DFT results

1. Sc3Pd2Al3Si [P-62m], (10-10) surface, 6.1 Å film: BLYP (remark: doubtful: it includes the strain energy of another functional's geometry) γ_surf 1.08 J/m^2
2. (010)-oriented ordered CdS0.2Te0.8 surface [Cm], 9.0 Å thin film: PBEsol γ_surf 0.27 J/m^2
3. (001)-oriented C54 Al2Ru surface, 11.0 Å thin film: r²SCAN γ_surf 2.07 J/m^2
4. (100)-oriented Cu3Pt surface [I4/mmm], 5.6 Å thin film: r²SCAN γ_surf 1.91 J/m^2
5. (001)-oriented NbZrSb surface [I4/mmm], 7.4 Å thin film: PET-OMAD-S (machine-learned potential) γ_surf 0.89 J/m^2
6. CoCu5Al4 [C2/m], (010) surface, 4.0 Å film: r²SCAN γ_surf 1.50 J/m^2
7. MoAl [P4/nmm], (100) surface, 9.6 Å film: PET-OMAD-S (machine-learned potential) γ_surf 2.68 J/m^2
8. (001)-oriented Sn4Rh surface [I4_1/acd], 5.8 Å thin film: r²SCAN γ_surf 0.55 J/m^2